Simulation summary

gas-phase reaction MoF6 + H2O → MoF5(OH) + HF | CCSD(T)//PBE0-D3(BJ) (remark: not checked against measurements) | ΔH_rxn at 298 K: 5.4 kJ/mol
gas-phase reaction HfCl4 + Si(NH2)4 → Hf(NHSi(NH2)3)Cl3 + HCl, second reactant: a molecular model of an amino group; surface modeled: silicon nitride | CCSD(T)//ωB97X-D3(BJ) (remark: not checked against measurements; the pair has a much lower bound form, so the molecule may stay on the site instead; the new group bends back onto the metal, which a surface may not allow) | ΔrH(298 K): -12.3 kJ/mol
addition reaction MoOCl₃ + SiH₄ → Mo(SiH₃)(OH)Cl₃ in the gas phase | CCSD(T)//ωB97X-D3(BJ) (remark: not checked against measurements) | ΔrH(298 K): 68.8 kJ/mol
gas-phase reaction Al(N(CH3)2)2(Me-amd) → Al(N(CH3)2)2 + Me-amd, Me-amd: N,N'-dimethylacetamidinate | ωB97M-V//PBE0-D3(BJ) (remark: not checked against measurements) | ΔrH(298 K): 499.3 kJ/mol
the gas-phase reaction Nb(OEt)5 + SiH4 → NbH(OEt)4 + SiH3(OEt) | PBE0-D3(BJ) (remark: not checked against measurements) | ΔH_rxn at 298 K: 39.8 kJ/mol | molar reaction entropy Δ_rS_m at 298 K and 1 bar: 40 J/(mol K)
gas-phase reaction GeCl3(O2CH) → GeHCl3 + CO2 | PBE0-D3(BJ) (remark: not checked against measurements) | ΔH_rxn at 298 K: -2.9 kJ/mol | molar reaction entropy Δ_rS_m at 298 K and 1 bar: 139 J/(mol K)
the gas-phase ligand exchange SiHCl3 + Al(CH3)3 → SiCl3CH3 + AlH(CH3)2 | PBE0-D3(BJ)//ωB97X-D3(BJ) (remark: not checked against measurements) | ΔrH(298 K): -19.6 kJ/mol
bimolecular gas-phase exchange MoO₂Cl₂ + AlH(CH₃)₂ → MoH(O)₂Cl + Al(CH₃)₂Cl | r²SCAN-D4//ωB97X-D3(BJ) (remark: not checked against measurements) | ΔrH(298 K): -36.1 kJ/mol
gas-phase oxidative addition of Si₂H₆ to Ni(PF₃)₃ to form Ni(SiH₃)₂(PF₃)₃ | r²SCAN-D4//ωB97X-D3(BJ) (remark: the same calculation in ωB97M-V missed its lab check on transition metals' reaction enthalpies) | ΔrH(298 K): -100.6 kJ/mol
gas-phase reaction cyclo[C(CH3)(SiI3)CHCHCHCH] → cyclo[CHCHCHCHCI(CH3)] + SiI2 | PBE0-D3(BJ) (remark: not checked against measurements) | ΔrH(298 K): 284.2 kJ/mol | ΔrS at 298 K, 1 bar: 190 J/(mol K)
the gas-phase reaction Ga(OMe) → GaH + HCHO | CCSD(T)//PBE0-D3(BJ) (remark: not checked against measurements) | ΔH_rxn at 298 K: 212.8 kJ/mol
gas-phase reaction Bi(NEtMe)3 → BiH(NEtMe)2 + MeN=CHMe | CCSD(T)//PBE0-D3(BJ) (remark: not checked against measurements) | ΔH_rxn at 298 K: 82.1 kJ/mol
gas-phase reaction AsH2I → AsH + HI | ωB97M-V//PBE0-D3(BJ) (remark: not checked against measurements) | ΔH_rxn at 298 K: 192.9 kJ/mol | ΔG (298 K, 1 bar): 155 kJ/mol | ΔG (500 K, 1 bar): 130 kJ/mol | ΔG (700 K, 1 bar): 104 kJ/mol
gas-phase reaction Ga(NMe2)3 + NH3 → Ga(NH2)(NMe2)2 + HNMe2 | PBE0-D3(BJ) (remark: not checked against measurements) | ΔH_rxn at 298 K: -1.0 kJ/mol | molar reaction entropy Δ_rS_m at 298 K and 1 bar: 37 J/(mol K)
gas-phase reaction CH3CHNH → CH2CHNH + H | optB88-vdW//PBE0-D3(BJ) (remark: not checked against measurements) | ΔrH(298 K): 371.7 kJ/mol
the gas-phase reaction Ru(EtCp)(dmpd) → Ru(EtCp) + dmpd, dmpd: 2,4-dimethylpentadienyl | ωB97M(2)//PBE0-D3(BJ) (remark: not checked against measurements; far from the other functionals) | ΔrH(298 K): 561.3 kJ/mol
gas-phase reaction V(OEt)4 → VH(OEt)3 + MeCHO | PBE0-D3(BJ) (remark: not checked against measurements) | ΔH_rxn at 298 K: 201.9 kJ/mol | molar reaction entropy Δ_rS_m at 298 K and 1 bar: 185 J/(mol K)
gas-phase reaction Ru(dmbd)(CO)2 + cyclo[NHSiH2NHSiH2] → RuH(cyclo[NSiH2NHSiH2])(dmbd)(CO)2, second reactant: a molecular model of a silazane ring of two Si; surface modeled: silicon nitride; dmbd: 2,3-dimethylbutadiene | PBE0-D3(BJ)//ωB97X-D3(BJ) (remark: not checked against measurements; the pair has a much lower bound form, so the molecule may stay on the site instead; a structure keeps a stray imaginary mode) | ΔrH(298 K): 8.9 kJ/mol
gas-phase reaction GaH2Cl → GaH + HCl | CCSD(T)//PBE0-D3(BJ) (remark: not checked against measurements) | ΔH_rxn at 298 K: 175.2 kJ/mol
gas-phase oxygen transfer MoCp2 + N2O → MoOCp2 + N2 | r²SCAN-D4//ωB97X-D3(BJ) (remark: the same calculation in ωB97M-V missed its lab check on transition metals' reaction enthalpies) | ΔrH(298 K): -328.4 kJ/mol
gas-phase reaction Ti(OEt)4 + H2 → TiH(OEt)3 + EtOH | PBE0-D3(BJ) (remark: not checked against measurements) | ΔH_rxn at 298 K: 135.0 kJ/mol | molar reaction entropy Δ_rS_m at 298 K and 1 bar: 50 J/(mol K)
gas-phase ligand exchange NiCp2 + Al(CH3)3 → Ni(CH3)Cp + Al(CH3)2Cp | PW6B95-D3(BJ)//ωB97X-D3(BJ) (remark: not checked against measurements) | ΔrH(298 K): 106.6 kJ/mol
gas-phase reaction TaF4(NMe2) → TaHF4 + MeN=CH2 | r²SCAN-D4//PBE0-D3(BJ) (remark: not checked against measurements) | ΔH_rxn at 298 K: 220.3 kJ/mol
gas-phase reaction Ca(OEt)2 → Ca(OH)(OEt) + C2H4 | ωB97M(2)//PBE0-D3(BJ) (remark: not checked against measurements) | ΔH_rxn at 298 K: 56.6 kJ/mol
the gas-phase reaction VO(NMe2)3 → V(O)H(NMe2)2 + MeN=CH2 | CCSD(T)//PBE0-D3(BJ) (remark: not checked against measurements) | ΔH_rxn at 298 K: 171.7 kJ/mol
gas-phase reaction W(NMe2)6 + NH3 → W(NH2)(NMe2)5 + HNMe2 | ωB97M-V//PBE0-D3(BJ) (remark: not checked against measurements) | ΔH_rxn at 298 K: 16.6 kJ/mol | ΔG (298 K, 1 bar): 0.0 kJ/mol | ΔG (500 K, 1 bar): -10 kJ/mol | ΔG (700 K, 1 bar): -20 kJ/mol
vapor-phase abstraction reaction of MoBr₄ with hydrogen atoms producing MoBr₃ and HBr | ωB97M-V//ωB97X-D3(BJ) (remark: this method missed its lab check on transition metals' reaction enthalpies) | ΔrH(298 K): -101.3 kJ/mol | Gibbs free energy of the products relative to the reactants at 100 °C and 1 bar: -121.2 kJ/mol | Gibbs free energy of the products relative to the reactants at 200 °C and 1 bar: -126.7 kJ/mol | Gibbs free energy of the products relative to the reactants at 300 °C and 1 bar: -132.1 kJ/mol | Gibbs free energy of the products relative to the reactants at 400 °C and 1 bar: -137.3 kJ/mol
gas-phase protolysis NiCp2 + N2H4 → Ni(NH2NH)Cp + CpH | r²SCAN-D4//ωB97X-D3(BJ) (remark: the same calculation in ωB97M-V missed its lab check on transition metals' reaction enthalpies) | ΔrH(298 K): 86.8 kJ/mol
the gas-phase reaction P(NMe2)3 + H2O → P(NMe2)2(OH) + HNMe2 | CCSD(T)//PBE0-D3(BJ) (remark: not checked against measurements) | ΔH_rxn at 298 K: -15.2 kJ/mol
insertion InCl₃(g) + SiCl₂(g) → In(SiCl₃)Cl₂(g) | r²SCAN-D4//ωB97X-D3(BJ) | ΔrH(298 K): -179.2 kJ/mol
gas-phase oxidative addition IrCp(CO) + HCl → IrHCpCl(CO) | PW6B95-D3(BJ)//ωB97X-D3(BJ) (remark: the same calculation in ωB97M-V missed its lab check on transition metals' reaction enthalpies; strong spin-orbit coupling is left out) | ΔrH(298 K): -228.5 kJ/mol
gas-phase reaction Si2H6 → SiH4 + SiH2 | optB88-vdW//PBE0-D3(BJ) (remark: the same calculation in ωB97M-V missed its lab check) | ΔrH(298 K): 221.3 kJ/mol